Simulation summary

rVV10 predicts that a two-dimensional structure of SrH2S2 (bilayer, parallel stacking, H over Sr) has an electron affinity of 1.8 eV.
PET-MAD-S 1.6 (machine-learned potential) gives monoclinic In3AuPt (P2/m) ((1,1) superlattice) a bulk modulus of 76 GPa.
LAK gives CuAl2-type NiTa2 a formation energy of -0.2 eV per atom.
PET-OMat-S (machine-learned potential) gives cubic ordered Pd3Al0.5In0.5 (Fm-3m) ((1,1) superlattice) a volume of 16 Å³ per atom.